{"formula": "BaSr2AlO", "sg": "Pmmm", "case": "neutral O vacancy, 30-atom cell", "xc": "PBEsol", "average DOS within approximately ±0.4 eV of the Fermi level [states/eV per atom]": 0.749}
{"formula": "Ga2ZnMn", "sg": "P4/mmm", "case": "Hg incorporated on the Zn sublattice, 1 in 8", "xc": "PBEsol", "average DOS within approximately ±0.4 eV of the Fermi level [states/eV per atom]": 0.345, "M_tot per cell [μB]": 0.000, "largest single-site spin moment (m_max) [μB]": 3.055}
{"formula": "Pd6ZrSc", "sg": "P4/mmm", "case": "Hf incorporated on the Zr sublattice, 1 in 4", "xc": "PET-OMat-S (machine-learned potential)", "ΔE_sub [eV]": -0.20}
{"formula": "Mg13Ag2", "sg": "P-1", "case": "Pb substituting for Ag, 1 in 6", "xc": "r²SCAN", "ΔE_sub [eV]": 0.37}
{"formula": "HfPdCo5Ge4", "sg": "Amm2", "xc": "PBEsol", "average DOS within approximately ±0.4 eV of the Fermi level [states/eV per atom]": 0.730, "E_mix (ref. Co6HfGe4 and Pd6HfGe4, both P-6m2) [meV/atom]": 23.95}
{"formula": "AlCu2Pt", "sg": "C2/m", "case": "(0 1 0) facet, 5.5 Å film", "xc": "HSE06", "remark": "doubtful: it includes the strain energy of another functional's geometry", "E_surf [J/m^2]": 1.78}
{"formula": "HfSi", "case": "(001) film, about 8 Å thick", "xc": "LDA", "WF [eV]": 4.26}
{"formula": "Rh5Co7", "sg": "P3m1", "xc": "PBEsol", "second-order elastic constant C13 [GPa]": 139.0, "second-order elastic constant C33 [GPa]": 439.0, "second-order elastic constant C44 [GPa]": 100.6, "largest single-site spin moment (m_max) [μB]": 1.893, "Poisson's ratio (Hill)": 0.290}
{"formula": "NbY4N5", "sg": "I4", "xc": "PET-OMat-S (machine-learned potential)", "bulk modulus K [GPa]": 174}
{"formula": "Tl3SCl", "sg": "C2/m", "case": "Pb incorporated on the Tl sublattice (next to 3 S), 1 in 18", "xc": "rVV10", "ΔE_sub [eV]": 0.20}
{"formula": "ZrP2O6F2", "sg": "P-3m1", "case": "sheet, 1 layer", "xc": "r²SCAN+D3(BJ)", "E_f [eV/atom]": -2.93}
{"formula": "Ni2PdCo", "sg": "I-4m2", "xc": "r²SCAN", "average DOS within approximately ±0.2 eV of the Fermi level [states/eV per atom]": 1.075, "average Fermi velocity [10⁵ m/s]": 2.916, "spin polarization near EF [%]": -75.94, "largest single-site spin moment (m_max) [μB]": 2.008}